Computed values

wurtzite AlN (P63mc), Hf on Al's site next to Zn on Al's site, charge -1, spin 1/2, about Cs symmetry, nucleus: N with 3 Al at 1.87 to 1.89 Å and 1 Hf at 2.13 Å, 2.13 Å from the atom with the most spin by PBEsol on HSE06 geometries -> ¹⁴N quadrupole coupling constant e²qQ/h 0.52 MHz, integrated spin magnetization in the atom's Voronoi volume 0.046 electrons